First-principles data

formula; symmetry; theory; net spin moment [μB per atom]
R-Nb2O5; -; r²SCAN+rVV10; 0.00
Ca2La7Ni3N9 (calcium lanthanum nickel nitride); C2/m, #12; r2SCAN meta-GGA; 0.10
intermetallic Ta3Bi5; Cccm, #66; r²SCAN+rVV10; 0.00
MgSiF6; R-3; r²SCAN+rVV10; 0.00
BaSnMoO6 (barium tin molybdenum oxide); P42/mmc, #131; r2SCAN meta-GGA; 0.00
B2O2S; I41/amd; r²SCAN+rVV10; 0.00
Ca2VO3; P-3m1; r²SCAN+U; 0.00
TlBaF5 (thallium barium fluoride); Pmn21, #31; r²SCAN+rVV10; 0.00